{"formula": "chalcopyrite CuAlS2", "sg": "I-42d", "case": "(101) surface", "xc": "r2SCAN meta-GGA", "γ_surf [J m⁻²]": 0.63}
{"formula": "cubic intermetallic Mo3Ir", "sg": "Pm-3n, #223", "xc": "r2SCAN meta-GGA", "ΔHf [eV/atom]": -0.10}
{"formula": "cubic lutetium scandium carbide Lu2Sc2C3", "sg": "I2_13, #199", "xc": "r²SCAN+rVV10", "net magnetization [μ_B/atom]": 0.00}
{"formula": "rock-salt calcium monotelluride", "sg": "Fm-3m, #225", "xc": "r²SCAN+rVV10", "ΔHf [eV/atom]": -1.93, "experiment": "formation enthalpy = -263.6 kJ/mol (B1, 298.15 K)"}